Calculated properties

- monoclinic ZrO2 (P21/c), Cl on O's site next to Ga on Zr's site, charge -1, spin 1/2, on the O site with 3 Zr at a mean 2.09 Å, about C1 symmetry, nucleus: Zr with 7 O at 2.07 to 2.27 Å, 3.18 Å from the atom with the most spin: DFT-HSE06 (remark: hardly checked against measurements for such a metal; this charge is never the stable one; the orbital term is left out, and may be large; the isotropic part lacks core polarization) axial ⁹¹Zr hyperfine coupling b (A∥ = a + 2b) -6.87 MHz